Simulation summary

NiPt2Se6 [C2/m]
functional: r2SCAN+rVV10
mean Bader atomic volume of nickel: 10.5 Å3
mean Bader atomic volume of platinum: 17.4 Å3
mean Bader atomic volume of selenium: 24.9 Å3

Tb3Ru4Al12 [P63/mmc, No. 194]
functional: r2SCAN meta-GGA
mean Bader atomic volume of terbium: 17.4 Å3
mean Bader atomic volume of ruthenium: 35.1 Å3
mean Bader atomic volume of aluminum: 10.4 Å3

Sc8IrPd2 [C2/m, No. 12]
functional: r2SCAN meta-GGA
mean Bader atomic volume of scandium: 13.6 Å3
mean Bader atomic volume of iridium: 43.2 Å3
mean Bader atomic volume of palladium: 37.9 Å3

FeH3C4PO4 [Cc, No. 9]
functional: r2SCAN+rVV10
mean Bader atomic volume of iron: 10.8 Å3
mean Bader atomic volume of hydrogen: 9.3 Å3
mean Bader atomic volume of carbon: 10.7 Å3
mean Bader atomic volume of phosphorus: 11.9 Å3
mean Bader atomic volume of oxygen: 19.1 Å3

Ca2AgSn8 [P4/mmm, No. 123]
functional: r2SCAN meta-GGA
mean Bader atomic volume of calcium: 14.6 Å3
mean Bader atomic volume of silver: 20.9 Å3
mean Bader atomic volume of tin: 30.3 Å3

YPt3B [P4mm, No. 99]
functional: r2SCAN meta-GGA
mean Bader atomic volume of yttrium: 13.4 Å3
mean Bader atomic volume of platinum: 19.7 Å3
mean Bader atomic volume of boron: 6.6 Å3

RbLiAc2S4 [Cmcm, No. 63]
functional: r2SCAN+rVV10
mean Bader atomic volume of rubidium: 29.8 Å3
mean Bader atomic volume of lithium: 3.6 Å3
mean Bader atomic volume of actinium: 25.1 Å3
mean Bader atomic volume of sulfur: 37.7 Å3

MgRh2Ga2 [P4/mbm, No. 127]
functional: r2SCAN meta-GGA
mean Bader atomic volume of magnesium: 6.3 Å3
mean Bader atomic volume of rhodium: 20.4 Å3
mean Bader atomic volume of gallium: 13.9 Å3

Cu3GaSe4 [I-42m, No. 121]
functional: r2SCAN meta-GGA
mean Bader atomic volume of copper: 14.5 Å3
mean Bader atomic volume of gallium: 14.7 Å3
mean Bader atomic volume of selenium: 27.4 Å3

Sr3GaP3 [Cmce, No. 64]
functional: r2SCAN+rVV10
mean Bader atomic volume of strontium: 20.1 Å3
mean Bader atomic volume of gallium: 13.8 Å3
mean Bader atomic volume of phosphorus: 36.9 Å3

La3Ru2Zn [P4/mmm, No. 123]
functional: r2SCAN meta-GGA
mean Bader atomic volume of lanthanum: 22.1 Å3
mean Bader atomic volume of ruthenium: 25.6 Å3
mean Bader atomic volume of zinc: 25.6 Å3

Sc5Sb2P [Pnma, No. 62]
functional: r2SCAN meta-GGA
mean Bader atomic volume of scandium: 13.6 Å3
mean Bader atomic volume of antimony: 37.1 Å3
mean Bader atomic volume of phosphorus: 30.2 Å3